Within LDA, a parallel bilayer of GaSe sliding from AbbA BccB to AbbA CaaC stacking (under a vertical pressure of 4 GPa, sites lettered from the bottom, anions in capitals) (remark: not checked against measurements) is found to have a monolayer C11^2D of 80.8 N/m and a monolayer C12^2D of 19.1 N/m. a parallel bilayer of GaSe-type GaTe sliding from AbbA BccB to AbbA CaaC stacking (stacking written from the bottom layer up, anion sites capitalized) was studied in LDA (remark: not checked against measurements), where its monolayer C11^2D equals 65.7 N/m and its monolayer C12^2D equals 15.0 N/m.